At the r2SCAN level, Rb3HgZn2F9 in P-3m1, #164 shows a mean Bader basin volume (Rb) of 23.2 Å³, a mean Bader basin volume (Hg) of 17.1 Å³, a mean Bader basin volume (Zn) of 8.5 Å³ and a mean Bader basin volume (F) of 13.9 Å³.

At the r2SCAN+rVV10 level, C11H9FN2O2 in P-1, #2 shows a mean Bader basin volume (C) of 9.4 Å³, a mean Bader basin volume (H) of 5.7 Å³, a mean Bader basin volume (O) of 17.4 Å³, a mean Bader basin volume (N) of 12.0 Å³ and a mean Bader basin volume (F) of 15.7 Å³.

At the r2SCAN level, Sr2V2O4(SeO3)3 in P21/c, #14 shows a mean Bader basin volume (Sr) of 17.0 Å³, a mean Bader basin volume (V) of 6.9 Å³, a mean Bader basin volume (Se) of 16.0 Å³ and a mean Bader basin volume (O) of 15.5 Å³.

According to r2SCAN+rVV10, Sr2Ca3Bi4 in P21/c, #14 has a mean Bader basin volume (Sr) of 22.0 Å³, a mean Bader basin volume (Ca) of 15.9 Å³ and a mean Bader basin volume (Bi) of 52.6 Å³.

According to r2SCAN+rVV10, TlGa2Cl8 in C2/m has a mean Bader basin volume (Tl) of 24.1 Å³, a mean Bader basin volume (Ga) of 11.0 Å³ and a mean Bader basin volume (Cl) of 32.3 Å³.

At the r2SCAN+U level, CaMn2O(PO4)2 in Pnma, #62 shows a mean Bader basin volume (Ca) of 12.1 Å³, a mean Bader basin volume (Mn) of 8.3 Å³, a mean Bader basin volume (P) of 2.7 Å³ and a mean Bader basin volume (O) of 14.7 Å³.

At the r2SCAN level, LaCu2Ag in Cmcm, #63 shows a mean Bader basin volume (La) of 23.0 Å³, a mean Bader basin volume (Cu) of 15.9 Å³ and a mean Bader basin volume (Ag) of 26.2 Å³.

According to r2SCAN, La3CoAl3Ge2 in P-62m, #189 has a mean Bader basin volume (La) of 22.5 Å³, a mean Bader basin volume (Co) of 21.6 Å³, a mean Bader basin volume (Al) of 17.5 Å³ and a mean Bader basin volume (Ge) of 28.9 Å³.

According to r2SCAN, SrLaO2Br in Cmcm, #63 has a mean Bader basin volume (Sr) of 19.0 Å³, a mean Bader basin volume (La) of 22.1 Å³, a mean Bader basin volume (O) of 15.6 Å³ and a mean Bader basin volume (Br) of 41.9 Å³.

According to r2SCAN, SrMg2Ag3 in Cmcm, #63 has a mean Bader basin volume (Sr) of 22.9 Å³, a mean Bader basin volume (Mg) of 8.5 Å³ and a mean Bader basin volume (Ag) of 34.7 Å³.

According to r2SCAN+rVV10, C26H28CoN4O12 in P-1, #2 has a mean Bader basin volume (N) of 12.5 Å³, a mean Bader basin volume (H) of 5.4 Å³, a mean Bader basin volume (Co) of 9.2 Å³, a mean Bader basin volume (C) of 9.6 Å³ and a mean Bader basin volume (O) of 16.3 Å³.

According to r2SCAN, TiTa2C3 in Immm, #71 has a mean Bader basin volume (Ti) of 7.9 Å³, a mean Bader basin volume (Ta) of 10.6 Å³ and a mean Bader basin volume (C) of 11.9 Å³.

At the r2SCAN+rVV10 level, Ba5OS4 in I4 shows a mean Bader basin volume (Ba) of 27.6 Å³, a mean Bader basin volume (O) of 21.9 Å³ and a mean Bader basin volume (S) of 36.2 Å³.

According to r2SCAN, Li4PbPtO6 in C2 has a mean Bader basin volume (Li) of 3.2 Å³, a mean Bader basin volume (Pb) of 13.7 Å³, a mean Bader basin volume (Pt) of 12.2 Å³ and a mean Bader basin volume (O) of 14.0 Å³.

According to r2SCAN, NaLi3Pa2S6 in C2/m, #12 has a mean Bader basin volume (Na) of 8.7 Å³, a mean Bader basin volume (Li) of 4.0 Å³, a mean Bader basin volume (Pa) of 19.8 Å³ and a mean Bader basin volume (S) of 31.5 Å³.

According to r2SCAN, ZrNb2Ge in Cmcm, #63 has a mean Bader basin volume (Zr) of 16.0 Å³, a mean Bader basin volume (Nb) of 17.5 Å³ and a mean Bader basin volume (Ge) of 23.1 Å³.

At the r2SCAN level, BaCa2Ag6 in P6/mmm, #191 shows a mean Bader basin volume (Ba) of 25.8 Å³, a mean Bader basin volume (Ca) of 15.7 Å³ and a mean Bader basin volume (Ag) of 28.5 Å³.

At the r2SCAN level, TiRhGe in Ima2, #46 shows a mean Bader basin volume (Ti) of 10.2 Å³, a mean Bader basin volume (Rh) of 18.0 Å³ and a mean Bader basin volume (Ge) of 16.6 Å³.

At the r2SCAN level, Sc5Ga2Sb2 in Cmce, #64 shows a mean Bader basin volume (Sc) of 12.6 Å³, a mean Bader basin volume (Ga) of 29.6 Å³ and a mean Bader basin volume (Sb) of 38.8 Å³.

At the r2SCAN level, Ni3Rh8 in C2/m shows a mean Bader basin volume (Ni) of 10.6 Å³ and a mean Bader basin volume (Rh) of 14.0 Å³.

According to r2SCAN, Gd2AuGe in Amm2, #38 has a mean Bader basin volume (Gd) of 19.1 Å³, a mean Bader basin volume (Au) of 30.6 Å³ and a mean Bader basin volume (Ge) of 28.7 Å³.

According to r2SCAN, TiMo3Mn2B4 in Amm2, #38 has a mean Bader basin volume (Ti) of 8.6 Å³, a mean Bader basin volume (Mo) of 13.0 Å³, a mean Bader basin volume (Mn) of 10.6 Å³ and a mean Bader basin volume (B) of 9.4 Å³.

At the r2SCAN level, ordered TiTa2.5Nb0.5 in I4/mmm, #139 shows a mean Bader basin volume (Ti) of 11.5 Å³, a mean Bader basin volume (Ta) of 20.4 Å³ and a mean Bader basin volume (Nb) of 17.7 Å³.

At the r2SCAN level, Ti2P in I4/mmm, #139 shows a mean Bader basin volume (Ti) of 11.2 Å³ and a mean Bader basin volume (P) of 21.6 Å³.